Within Boltzmann equation in the hybrid HSE06, AlSbO4 [I41md] (temperature: 300) is found to have an orientation-averaged phonon thermal conductivity at 300 K calculated with the HSE06 hybrid functional of 28.2 W m-1 K-1, a κ<sub>L</sub> along the lowest-κ direction at 300 K (HSE06, BTE) of 26.85 W m-1 K-1, a lattice thermal conductivity anisotropy ratio κ<sub>max</sub>/κ<sub>min</sub> at 300 K (BTE, HSE06) of 1.15, a mean ratio of phonon linewidth to phonon frequency at 300 K from the Boltzmann equation with HSE06 force constants of 0.77 % and a relative weight of the Wigner coherence term in κ<sub>lat</sub> at 300 K (BTE with the HSE06 hybrid functional) of 1.86 %.